formula; space group; case; theory; remark; result
isolated system of one neutral chlorine atom and one neutral zirconium atom; -; lowest electronic state found, spin-unrestricted; scalar-relativistic r2SCAN; -; "difference between the numbers of majority- and minority-spin electrons at 1.2 Å 3; difference between the numbers of majority- and minority-spin electrons at 1.3 Å 3; difference between the numbers of majority- and minority-spin electrons at 1.4 Å 1; difference between the numbers of majority- and minority-spin electrons at 1.5 Å 1; difference between the numbers of majority- and minority-spin electrons at 1.6 Å 1; difference between the numbers of majority- and minority-spin electrons at 1.8 Å 1"
Ru_n (n = 4) on an α-cristobalite SiO₂(101) slab carrying 4.9 surface NH₂ groups/nm²; -; lowest form found, unreacted with the surface; DFT-PBEsol; "the same calculation in r2SCAN+rVV10 missed its lab check; may include a change of the surface itself; an atom lies within the surface; includes the cost of raising sunken adatoms to the surface; rests on an intact structure that is metastable against reacting with the surface; the surface is metastable, as it has a lower form; the flat form isn't level"; detachment energy of one atom to an isolated adatom 2.74 eV
hydroxylated monoclinic ZrO2(001), with 7.5 bridging OH per nm²; -; "reaction O-HfCl3* + H2O → O-HfCl2(OH)* + HCl (co-reactant's ligand exchange; following O-H* + HfCl4 → O-HfCl3* + HCl; the grafted Hf is bonded to two O and one OH of the surface), 1.07 nm² cell"; ωB97M-V//r2SCAN+rVV10; "not checked against measurements; other bonds change too"; "reaction energy ΔE, separated reactants → separated products -0.06 eV; ΔE_rxn from the separated reactants to the adsorbed products, prior to desorption -0.55 eV; product desorption energy 0.48 eV"
amorphous Si3N4 with 4.3 NH2 and 4.3 NH per nm²; -; "tetrakis(dimethylamido)hafnium adsorbed on a full inhibitor layer of butyltrihydroxysilane (bound by Si(nBu)(OH)3 + NH2* → SiC4H11O3* + NH3; 3.4 per nm²), less one molecule per cell,, 1.16 nm² cell"; transition-state theory on optB88-vdW//r2SCAN+rVV10; "not checked against measurements; one patch of a glass that a learned potential made; the reference layer relaxed to a lower form; the slab has a lower form; with estimated vibrations"; "Arrhenius E_des for intact molecular desorption at 250 °C 1.55 eV; log10 of the molecular desorption rate constant in s⁻¹ at 150 °C 0.6; log10 of the molecular desorption rate constant in s⁻¹ at 250 °C 4.1; log10 of the molecular desorption rate constant in s⁻¹ at 350 °C 6.5"
the aqueous equilibrium [Fe(H2O)6]³⁺ + C2H3O2⁻ ⇌ [Fe(C2H3O2)(H2O)5]²⁺ + H2O; -; ligand, in any protonation state: acetate; ωB97M-V/SMD//B3LYP-D4 with 12 explicit outer waters; "this method missed its lab check; the method's mean absolute error on like measurements is 1.8 log units"; "lg K for complex formation at 25 °C 3.1; standard Gibbs free energy of reaction at 25 °C -17.8 kJ/mol"
alpha-quartz germanium dioxide; -; B incorporated on the Ge sublattice, charge +1, spin 1, about C1 symmetry, nucleus: O with 1 B at 1.48 Å and 1 Ge at 1.83 Å, 2.4 Å from the atom with the most spin; hybrid DFT (HSE06); a lower, rearranged state exists; "principal component of A(¹⁷O) with the smallest absolute value 22.2 MHz; ¹⁷O principal hyperfine coupling constant (middle by magnitude) 23.6 MHz; largest-magnitude principal value of the ¹⁷O hyperfine tensor -112 MHz; core-polarisation term of the isotropic ¹⁷O HFCC 38.3 MHz"
bare W(110) slab; -; "tricarbonyl(trimethylenemethane)ruthenium adsorbed on a full inhibitor layer of acetic acid (bound by AcOH → C2H3O2* + ½ H2; 7.4 per nm²), 1.48 nm² cell"; optB88-vdW//r2SCAN+rVV10; not checked against measurements; ΔE_ads for the molecularly adsorbed state (negative = stable) -0.48 eV
tellurium-doped germanium (Fd-3m) with a substitutional dopant concentration of 8.1×10²⁰ cm⁻³ (1.85 at.%); -; periodic array of neutral dopants, at the undoped r2SCAN lattice, no spin-orbit coupling, conduction band edge taken at L; LAK on r2SCAN geometries; not checked against measurements; ratio of free-electron concentration to dopant concentration 2
Re; P63/mmc; dissolved Si; RPBE on r2SCAN geometries; the same calculation in r2SCAN missed its lab check on differences between solutes; equilibrium activation enthalpy of vacancy-assisted diffusion, with its most stable site as the zero of energy 4.29 eV
a-ZrO₂/a-SiO₂ interface with a nearby oxygen vacancy; -; 5.4 Å into the amorphous SiO2 from interface 1, total charge 0, reaction: Si-Si + H2 → Si-H + H-Si; DFT (r2SCAN); "one path at one site in one model; may include a change elsewhere in the stack; only H's modes are counted; not checked against measurements"; "zero-point vibrational energy (ZPVE) correction to the forward barrier height, with H -0.026 eV; ΔE_ZPE‡ (forward, D) -0.018 eV; zero-point energy correction to the reverse barrier for hydrogen -0.131 eV; zero-point vibrational energy correction to the reverse activation barrier, deuterium isotope -0.093 eV; zero-point vibrational energy (ZPVE) correction to the energy of reaction, with H 0.106 eV; ZPE correction to the reaction energy (D) 0.075 eV"
H-passivated diamond(111) with a single H on each top-layer C; -; band of the antisymmetric Mo-O stretch of O bonded to Mo (one mode per cell) at the reacting site after the step C-H* + MoO2Cl2 → C-MoO2Cl* + HCl, 0.9 nm² cell; r2SCAN+rVV10; the product may have lower forms; "harmonic frequency ω 977 cm^-1; vibrational wavenumber in the harmonic approximation with hydrogen exchanged for deuterium 977 cm^-1"
phosphorus adatom at the silicon-terminated (112) face of tetragonal MoSi₂; -; -; RPBE//rev-vdW-DF2; "the same calculation in rev-vdW-DF2 missed its lab check; the surface itself rearranges"; formation energy referenced to gas-phase PH₃ and H₂ -0.80 eV
zinc-blende AlP; F-43m; As on Al's site; r2SCAN with HSE06 band edges; -; "transition level ε(2+/1+) measured from the VBM 0.88 eV; transition level ε(2+/1+) measured down from the CBM 1.40 eV; transition level ε(1+/0) measured from the VBM 1.42 eV; transition level ε(1+/0) measured down from the CBM 0.86 eV"
amorphous In-Ga-Zn oxide (In:Ga:Zn = 2:1:3); -; "O atom (bonded to 3 In and 1 Zn; to 2 In, 1 Ga and 1 Zn without the defect; 3.37 Å from the defect) at interstitial H (charge +1; as a hydroxyl; nearest metals Zn at 2.4 Å, Zn at 2.4 Å, In at 2.7 Å, In at 2.8 Å and In at 2.8 Å)"; DFT (r2SCAN); "not checked against measurements; a learned potential made the glass; without the cell's charged background, about 0.2 eV higher per unit of positive charge; with the core hole its sign may differ"; "initial-state O 1s core-level binding energy shift relative to the O average in the defect-free film -0.02 eV; O 1s BE shift (initial state only, same atom, defective minus pristine) 0.24 eV"
cubic ordered In₀.₇₅Al₀.₂₅As; P-43m, #215; H at an interstitial site, an ordered alloy, in the growth that favours it most, with chemical potentials relative to the elements of -0.71 eV for H; r2SCAN+rVV10 with HSE06 band edges; "a lower state may be missing; not checked against measurements"; "defect formation energy ΔH_D,q (q = +1, E_F = E_V) 1.12 eV; defect formation energy ΔH_D,q (q = -1, E_F = E_V) 2.78 eV; energy of defect formation with the Fermi level at the gap centre 1.63 eV"
gaseous Co(NH2)⁺; -; quartet, cation of: amidocobalt; PBE0-D3(BJ)//ωB97X-D3(BJ); the doublet is spin-contaminated, so the true gap may differ much; electronic spin-state splitting E_doublet − E_quartet 0.56 eV